| Compound | Symmetry | System | Method | Remark | Result |
|---|---|---|---|---|---|
| MeCHO adsorbed on Si(100)-(2×1), with one Cl on each dimer atom | - | intact molecule, surface coverage 0.85 nm^-2 | rev-vdW-DF2//r²SCAN+rVV10 | not checked against measurements; at best metastable, as a reacted form is lower in r2SCAN+rVV10 | ΔE_ads (negative means binding) -0.19 eV |
| dissociation of adsorbed AlCl₃ into adsorbed AlCl₂ and Cl on Cu(111) | - | - | RPBE//rev-vdW-DF2 | - | activation barrier relative to the adsorbed reactant 0.20 eV; transition-state energy referenced to the vapour-phase reactant -0.06 eV |
| a-InGaZnO (In:Ga:Zn = 2:1:2) | - | H atom (neighbours Zn at 1.66 Å (which has 4 O); nearest O at 2.66 and 2.68 Å) with the most spin in its sphere at interstitial H (charge 0; as H on metal; nearest metals Zn at 1.7 Å, Ga at 3.0 Å, Zn at 3.4 Å, In at 3.4 Å and In at 3.5 Å) | HSE06 on r²SCAN geometries | a learned potential made the glass; the structure isn't a minimum in HSE06; this form is never the stable one in HSE06 | integrated s spin density within the atom's PAW sphere 0.277 electrons |
| TiCl₄ + CH₃CH(CH₃)OH → Ti(CH₃CH(CH₃)O)Cl₃ + HCl (protonolysis, gas phase) | - | - | PW6B95-D3(BJ)//ωB97X-D3(BJ) | the same calculation in ωB97M-V missed its lab check on transition metals' reaction enthalpies | ΔH_rxn at 298 K -24.2 kJ mol⁻¹ |
| conversion of Si(NH₂)₃(NHCH₃) and HF to CH₃(NH₂) and SiF(NH₂)₃ in an aqueous medium | - | 1 mol dm⁻³ in pure water, undissociated forms, no explicit solvent | LC-ωPBE-D3(BJ)/SMD//B3LYP-D4 | checked against only a few measurements; the continuum hydrates HF too weakly | reaction free energy at 25 °C -99.7 kJ mol⁻¹ |
| Nb2B3 | Cmcm | r2SCAN structure, axes c < a < b | LAK | - | ρλ along the a axis at constant λ 10.7 ×10⁻¹⁶ Ω m²; product of bulk resistivity and electron mean free path for current along b, with constant mean free path 14.7 ×10⁻¹⁶ Ω m²; ρ₀λ product along c (constant mean free path approximation) 8.66 ×10⁻¹⁶ Ω m²; ρ_0λ from the directionally averaged conductivity in the constant-mean-free-path approximation 10.8 ×10⁻¹⁶ Ω m² |
| threefold-coordinated Si with two O and one Si neighbours and an unpaired dangling bond, near the SiO₂/Si(110) interface | - | 1.4 Å into the amorphous SiO2 from interface 1, total charge 0, reaction: Si• + H2 → Si-H + H | r²SCAN+rVV10 | one path at one site in one model; the released atom ends up bonded, not free; the same calculation in HSE06 missed its lab check | formation energy of the initial state from the neutral dangling bond and gas-phase H₂ -0.01 eV; saddle-point energy relative to the neutral dangling bond and H₂ at infinite separation 0.82 eV; ΔE_FS vs. DB⁰ + H₂(g) 0.06 eV; reaction energy for infinitely separated reactants and products 0.81 eV |
| near-interface V_O at the 4H-SiC(11̄00)/SiO₂ interface | - | 3.2 Å into the amorphous SiO2 from interface 2, at a site bonded to 2 Si, Fermi level at the VBM of 4H-SiC, against O2 molecules | r2SCAN meta-GGA | one site in one model; not checked against measurements | formation energy of the +1 charge state 7.19 eV; formation energy of the 0 charge state 6.35 eV |
| low-cristobalite SiO₂ (101) facet terminated by single silanols at 4.9/nm² | - | Hf atom (in C2H7HfO2; bonded to H and 2 O, and to 2 O of the surface) of the adsorbed product of the step O-Hf(OMe)3* → O-HfH(OMe)2* + H2C=O (earlier: Hf(OMe)4 monomer binds at O-H and loses OMe as MeOH), θ = 0.61 nm⁻² | HSE06 ΔSCF on r²SCAN+rVV10 geometries | its lab check passed, but had no case like this; its calibration, in a metal, may not carry over; the product may have lower forms; less sure for a transition metal in a compound | E_B(Hf 4f7/2) (adsorbate-free surface E_vac = 0, calibrated to one experimental line) 22.30 eV |
| β-Ga2O3 | C2/m | vacancy of O, on the O site with 3 Ga neighbours at a mean 1.91 Å, net spin 1 μB at charge +1 and 0 μB at charge 0, in a metastable form at charge 0 | HSE06 hybrid DFT | one charge is never the lowest (negative U); such values missed their lab check | energy released on relaxing charge state +1 from the equilibrium geometry of charge state 0 to its own 1.37 eV; Huang–Rhys factor for lattice relaxation after the charge-state change 0 → +1, evaluated in charge state +1 49; effective vibrational energy ħΩ of the charge +1 state along the +1/0 configuration coordinate 24 meV; energy released on relaxing charge state 0 from the equilibrium geometry of charge state +1 to its own 1.21 eV; Huang–Rhys factor for lattice relaxation after the charge-state change +1 → 0, evaluated in charge state 0 40; effective vibrational energy ħΩ of the charge 0 state along the +1/0 configuration coordinate 25 meV |
| cubic CdLa₄Ru | F4̄3m | at the r2SCAN equilibrium geometry | PBEsol + Boltzmann transport with a constant mean free path | the same calculation in r2SCAN missed its lab check | ordinary low-field Hall coefficient R_H at 295 K (negative for electrons) -3.08 ×10⁻¹⁰ m³/C |
| gaseous GaCl(NEtMe) | - | name: chloro(ethylmethylamido)gallium | ωB97M-V//ωB97X-D3(BJ) | not checked against measurements | vertical ionization energy 8.26 eV; electron affinity at the fixed neutral geometry 1.62 eV; adiabatic electron affinity E_ea 2.40 eV; vertical photodetachment energy of the anion 2.97 eV |
| gaseous Co(CO)(NO)(NCMe) | - | name: (acetonitrile)(carbonyl)(nitrosyl)cobalt | r²SCAN-D4//ωB97X-D3(BJ) | not checked against measurements; the ion is at best metastable | adiabatic electron affinity E_ea 0.85 eV; vertical photodetachment energy of the anion 1.00 eV |
| gaseous CH2FCl⁻ | - | doublet, in loosely held pieces, anion of: chlorofluoromethane | ωB97X-D3(BJ) | - | Hirshfeld charge on C -0.07 e; partial charge per H atom (Hirshfeld) 0.03 e; Hirshfeld charge on F -0.13 e; Hirshfeld charge on Cl -0.86 e; unpaired spin population on carbon from Hirshfeld analysis 0.77; Hirshfeld ρ_s per H atom 0.05 |
| GeCl₄ adsorbed on the clean Si-Co-Si-terminated CoSi₂(111) surface | - | intact molecule, surface coverage 0.91 nm^-2 | rev-vdW-DF2 | not checked against measurements; at best metastable, as a reacted form is lower in r2SCAN+rVV10 | ΔE_ads (negative means binding) -0.41 eV |
| a-InGaZnO (In:Ga:Zn = 1:3:2) | - | O atom (bonded to 2 Ga and 1 Zn at 1.84 to 1.94 Å), pristine structure from quench run 2 | HSE06 on r²SCAN geometries | such values missed their lab check; a learned potential made the glass | NQCC C_Q for ¹⁷O 4.69 MHz |
| reaction Ru(EtCp)(dmpd)* → Ru(cyclo[C(CHCH3)CHCHCHCH])(dmpd)* + H* on Ru(0001) precovered with 3.8 NH per nm² | - | 1.59 nm² cell, dmpd: 2,4-dimethylpentadienyl | rev-vdW-DF2 | this method missed its lab check on clean surfaces' barriers; any barrier to entering the layer is left out | transition-state energy referenced to the vapour-phase reactant -0.32 eV |
| Ta(CH₃O)* + H* → Ta* + CH₃OH* on an Si-terminated TaSi₂(101̄2) slab | - | - | harmonic transition-state theory on r²SCAN+rVV10//rev-vdW-DF2 | the same calculation in rev-vdW-DF2 missed its lab check on barriers; the saddle is only one stage's, and another may be higher; DFT didn't follow the whole path | 200 °C forward rate constant per site at unit coverages, log10(k/s⁻¹) -15.4; 300 °C forward rate constant per site at unit coverages, log10(k/s⁻¹) -10.5; 400 °C forward rate constant per site at unit coverages, log10(k/s⁻¹) -7.1; common logarithm of the rate constant of the back reaction in s⁻¹ per site, at 300 °C and unit coverages 11.9 |
| alpha-Al2O3 | R-3c | C on Al's site next to interstitial O, charge +2, spin 1/2, about C1 symmetry, nucleus: Al with 6 O at 1.85 to 1.99 Å, 1.86 Å from the atom with the most spin | HSE06 hybrid DFT | the isotropic part lacks core polarization | isotropic hyperfine parameter a for ²⁷Al -19.6 MHz; ²⁷Al dipolar hyperfine coupling b (A_∥ = a_iso + 2b) 1.50 MHz |
| a free-standing (011) film of 8 cation layers cut from monoclinic (P21/c) ZrO2 | - | with 3 × (O replaced by 2 F) on each face per 38 Å² cell | r²SCAN on r²SCAN+rVV10 geometries | not checked against measurements | surface energy γ (mean of both faces, relative to the crystal and free HF and H2O at 0 K) -0.95 J/m²; energy above the monoclinic bulk (space group P21/c), with HF and H₂O referenced to the free molecules at 0 K -282.0 meV per cation; formation energy of the F-substituted slab from the clean slab and HF with loss of H₂O, per O replaced by 2 F (negative if favourable) -2.006 eV; magnitude of the vacuum potential step across the slab 0.00 eV |
| t-Hf₀.₅Zr₀.₅O₂:Mg (P42/nmc) with 3.12% Mg on the cation sublattice and 1.56% charge-compensating V_O on the O sublattice | - | epitaxially strained to the (001) plane of the polar phase at 0% biaxial strain, in its own lowest-energy orientation, single Zr₁₆Hf₁₅MgO₆₃ SQS | r2SCAN meta-GGA | not checked against measurements; the cell is held, and may deform if free | orientationally averaged ε_∞ 4.81 |
| gas-phase dissociative ionization e⁻ + SiI(NMe2) → SiI⁺ + NMe2 + 2 e⁻ | - | - | r²SCAN-D4//ωB97X-D3(BJ) | not checked against measurements | thermochemical threshold at 0 K 11.01 eV |
| gas-phase dissociation GaMe(NHtBu)⁺ → GaMe⁺ + NHtBu | - | - | ωB97M-V//ωB97X-D3(BJ) | not checked against measurements | energy change on dissociation at 0 K 3.80 eV |
| gaseous Ru(CO)2(PMe3) | - | name: dicarbonyl(trimethylphosphine)ruthenium | binary-encounter-Bethe (BEB) theory on Hartree-Fock orbitals with an ωB97M-V threshold | not checked against measurements; Hartree-Fock's electronic state may differ from DFT's | k_iz (Maxwellian, T_e = 2 eV) 1.6e-15 m³/s; k_iz (Maxwellian, T_e = 3 eV) 8e-15 m³/s; k_iz (Maxwellian, T_e = 5 eV) 3.8e-14 m³/s; k_iz (Maxwellian, T_e = 10 eV) 1.7e-13 m³/s |